Calculated properties

## HfSrBaS4 (Cmmm)
vdW-DF3-opt2 results
remark: doubtful
conduction-band effective mass: 0.25 m_0

## InVO4 (Cmcm)
HSE results
conduction-band effective mass: 2.17 m_0

## HgMn2Zn2STe4 (P1)
r²SCAN results
conduction-band effective mass: 0.10 m_0

## NbLi3S2Se2 (Cmm2), +1.6% biaxial strain in the (100) plane
SOGGA results
conduction-band effective mass: 1.72 m_0

## AgCdSbS4 (C2), C2 order
r²SCAN results
remark: doubtful
conduction-band effective mass: 6.85 m_0

## KCuH3 (I4/mmm)
vdW-DF2 results
remark: doubtful
conduction-band effective mass: 0.37 m_0

## Cs2NaP (P63/mmc)
GGA-PBEsol results
conduction-band effective mass: 0.16 m_0

## ZnPb2S2Se (Cmc2_1)
LDA results
conduction-band effective mass: 0.37 m_0

## Cs2Eu2AsSb (P4mm)
r²SCAN results
remark: doubtful: the gap is so narrow that the bands may be inverted
conduction-band effective mass: 1.11 m_0

## TiSiC2 (P-4m2)
r²SCAN results
conduction-band effective mass: 0.52 m_0

## Sn3P2Se6 (P-3)
LAK results
remark: doubtful: the gap is so narrow that the bands may be inverted
conduction-band effective mass: 0.38 m_0

## B4P3As (Amm2)
LDA results
remark: doubtful
conduction-band effective mass: 0.30 m_0

## strontium fluorotitanate (Fm-3m)
LDA results
remark: doubtful
conduction-band effective mass: 5.16 m_0

## wurtzite magnesium selenide (P6_3mc), -2.25% uniaxial strain along [11-20], other dimensions held
GLLB-SC results
conduction-band effective mass: 0.24 m_0

## Mg3Zn3Se2Te4 (Cm)
GGA-PBEsol results
conduction-band effective mass: 0.13 m_0

## NbZnAgO4 (I-4), -0.75% biaxial strain in the (001) plane
LDA results
conduction-band effective mass: 0.64 m_0